Q: What does AM05 give for BiPSe3 in P21/m (on the lattice of BiAsSe3)?
A: The harmonic average of the effective mass of holes over crystal directions is 0.683 m_0.